We ran RPBE ΔSCF on r2SCAN+rVV10 geometries on a C atom (in C2H6FSi; bonded to 3 H and Si) of reacted SiMe3F (split into C2H6FSi (on Mo) and CH3 (on Mo)) on bare Mo(110) (coverage 0.89 per nm²) (remark: not checked against measurements; other products may be lower) and found that its core-level C 1s binding-energy shift (relative to C bonded to 3 H and Si in gaseous SiMe3F, after adding the adsorbate-free surface's work function) is -1.31 eV.
We ran HSE06 ΔSCF on r2SCAN+rVV10 geometries on a C atom (in C12H30HfN3; bonded to 2 H, N and C; one of 6 alike) of the adsorbed product of the step Si-H* + Hf(NEt2)4 → Si-Hf(NEt2)3* + HNEt2 on hydrogen-passivated Si(100)-2×1 surface with a single H on every dimer atom (surface concentration Γ = 0.85 nm⁻²) (remark: not checked against measurements; the product may have lower forms) and found that its core-level C 1s binding-energy shift (relative to C bonded to 2 H, N and C in gaseous Hf(NEt2)4, a mean over 8 such atoms) is 0.07 eV.